Within PBEsol, Zn2CdAl2 (space group I4/mmm, tetragonal) (with the lattice vectors of Zn2InAl2) is found to have a resistivity times mean free path, ρλ (along c) of 8.925 10⁻¹⁶ Ω m².
Within r2SCAN, CaZnSi (space group P4/nmm) is found to have a resistivity times mean free path, ρλ (along c) of 497.1 10⁻¹⁶ Ω m².
Within PBEsol, Hf2Zr2C (space group P4/mmm, tetragonal) is found to have a resistivity times mean free path, ρλ (along c) of 10.91 10⁻¹⁶ Ω m², a Poisson's ratio (Hill average) of 0.304, a longitudinal speed of sound in a polycrystal of 4.818 km/s, a transverse speed of sound in a polycrystal of 2.557 km/s and an elastic Debye temperature of 320.2 K.
Within PBEsol, SrTa2Si2C (space group P4/mmm, tetragonal) (with the lattice vectors of SrMo2Si2C) is found to have a resistivity times mean free path, ρλ (along c) of 38.48 10⁻¹⁶ Ω m².
Within r2SCAN, LaHfAs (space group P4/nmm, tetragonal) is found to have a resistivity times mean free path, ρλ (along c) of 29.08 10⁻¹⁶ Ω m².
Within r2SCAN, Mo2N (space group P63/mmc, hexagonal) is found to have a resistivity times mean free path, ρλ (along c) of 6.367 10⁻¹⁶ Ω m².
Cu2Ga2Al (space group P-3m1, trigonal) was studied in PBEsol, where its resistivity times mean free path, ρλ (along c) equals 8.153 10⁻¹⁶ Ω m².
ScHfO (space group P4/nmm, tetragonal) was studied in r2SCAN, where its resistivity times mean free path, ρλ (along c) equals 12.73 10⁻¹⁶ Ω m².